Simulation summary

Compound & Symmetry & Case & Functional & Remark & Density of electronic states g(E) within roughly 0.2 eV on either side of the Fermi level [states/eV per atom] \\
\hline
TiTaMo$_3$ intermetallic & Fmm2 & (010) surface plane, film thickness 6.8 Å & r²SCAN+SOC & doubtful: the average over energy may be far from the value at the Fermi level itself, and can even change the other way & 1.076 \\
HfIr$_2$Zn intermetallic & Fm$\bar{3}$m & - & DFT-PBEsol & - & 0.110 \\